Crystal  Space group  System  Method  Remark  Formation energy [eV/atom]  experimental value
copper carbodiimide  Cmcm, #63  2D sheet, 1 layer  r²SCAN  doubtful: it includes the strain energy of another functional's geometry  0.3  -
Bi₂BaLi₄  R-3m, #166  -  LDA  doubtful: it includes the strain energy of another functional's geometry  -0.7  -
Zn₄AuPd₃Sr₄  Pm, #6  -  HSE06  -  -0.6  -
Sc₁₆SeS  P-62m, #189  -  PBEsol  -  -0.4  -
CuSrBaGe  R3m, #160  -  r²SCAN  -  -0.4  -
CaB4  Pnma  -  vdW-DF2  -  -0.3  -
Ga₅YLa₄  P4/mmm, #123  -  PBEsol  -  -0.6  -
Zn₃Cu₂  Fdd2, #43  -  PET-OMat-S (machine-learned potential)  -  -0.1  Zn3Cu2 (phase not stated): formation enthalpy = -16 kcal/mol, or -0.139 eV/atom (298 K)